First-principles data

formula, space group, functional, remark, HSE06 spin Hall conductivity with spin polarization parallel to the spin current [ħ/e S/cm]
AgMg8, "Cmcm, no. 63", "HSE06, intrinsic part, bands filled at 300 K", two meshes differ by 47, 48